Simulation summary

gamma''-NbNi3, -0.75% biaxial strain parallel to (001)
functional: WC
DOS near EF (about ±0.2 eV): 0.415 states/eV per atom
Fermi velocity averaged over the Fermi surface: 4.037 10⁵ m/s

Pt7Si (Fm-3m)
functional: DFT-r2SCAN
DOS near EF (about ±0.2 eV): 1.029 states/eV per atom